amorphous indium gallium oxide with an atomic In:Ga ratio of 1:1, Ga atom (bonded to 4 O at 1.83 to 1.91 Å), quenched sample no. 5, free of defects by DFT-r2SCAN (remark: such values missed their lab check; a learned potential made the glass) → C_Q (e²qQ/h) of ⁷¹Ga 15.1 MHz, quadrupolar asymmetry parameter η_Q 0.08